Computed values

Q: What does r2SCAN on r2SCAN+rVV10 geometries give for a surface Mo atom (bonded to 2 O and 10 Mo, and to Co of the adsorbate; 1.0 Å below the adsorbate-free surface's top heavy atom) beside reacted dicobalt hexacarbonyl tert-butylacetylene (rearranged) on Mo(110)-(2×1) with 0.5 ML of O in threefold hollow sites (coverage 0.55 per nm²) (remark: other products may be lower)?
A: The Bader charge on Mo in the ground state is 0.63 e and the q_Bader(Mo) with the core hole (hole charge included) is 0.16 e.

Q: What does r2SCAN on r2SCAN+rVV10 geometries give for a Mo atom (bonded to 6 F, and to O of the surface) of intact adsorbed MoF6 on hydroxylated hexagonal La2O3(0001), with 10.0 OH per nm² (coverage 0.83 per nm²) (remark: one of several forms of this termination; the surface is metastable, as it has a lower form; a bond of the surface opens; a little less sure, as it converged slowly)?
A: The q_Bader(Mo) with the core hole (hole charge included) is 2.71 e and the extra electrons in the adsorbate's Bader volumes with the core hole relative to the ground state (overestimate of charge transfer) is 0.81.

Task: estimate the r2SCAN on r2SCAN+rVV10 geometries result for a Mo atom (in Cl4MoO; bonded to O and 4 Cl, and to N and 2 Ta of the surface) of reacted MoOCl4 (split into Cl4Mo (on N and Ta) and O (on Ta)) on clean c-TaN(100) with a distorted structure (coverage 0.65 per nm²) (remark: the thin slab distorts; the surface is metastable, as it has a lower form; other products may be lower).
Answer: Bader charge on Mo in the ground state 1.38 e, q_Bader(Mo) with the core hole (hole charge included) 1.02 e and extra electrons in the adsorbate's Bader volumes with the core hole relative to the ground state (overestimate of charge transfer) 1.17

Q: What does r²SCAN give for a Mo atom (bonded to 2 O at 2.06 to 2.09 Å and 9 Mo at 2.64 to 3.48 Å; bonded to the added O; in the electrode's outer plane) at interstitial O (1.5 Å outside the electrode's outer plane) in a stack of monoclinic HfO2(010) between Mo(110) electrodes with 5.6 more O per nm² (remark: one small model of the interface)?
A: The Bader charge on Mo in the ground state is 0.56 e.